Computed values

| Compound | Space group | Case | Functional | Remark | Result |
|---|---|---|---|---|---|
| SrHfV2O8 | C2/m | N substituting for O (site 2 of 3), 1 in 32 | HSE06 | - | substitutional energy 5.4 eV |
| tetragonal V2CoNi2Si4 | I4mm | - | HSE06 | - | calculated electronic band gap 0.0 eV |
| SnGe2Si2 | C2/m | - | PBEsol | - | cell volume per atom 24 Å^3/atom |
| tetragonal MgY2Cu2 (100) | P4/mbm | 3.8 Å film | PBEsol | doubtful | N(E) within ~0.2 eV of E_F 0.837 states/eV per atom |
| tetragonal VW7 | P4/mmm | neutral point defect Va_W (site 2 of 4), 32-atom cell | HSE06 | - | N(E) within ~0.4 eV of E_F 0.391 states/eV per atom |
| In5NAs3Sb | R3m | (11-20) surface, 6.3 Å film | PBEsol | - | E_surf 0.4 J/m2 |
| Sc6PTe3Se2 | C2/m | Y substituting for Sc (site 2 of 2), 1 in 18 | HSE06 | - | N(E) within ~0.4 eV of E_F 0.344 states/eV per atom |
| cobaltite (cobalt sulfarsenide) | - | (010)-oriented surface, 5.5 Å film | PBEsol+DMFT | - | long-time d-shell moment in the paramagnet (maximum over sites) 0.084 μB; largest instantaneous d-shell magnetic moment 1.379 μB |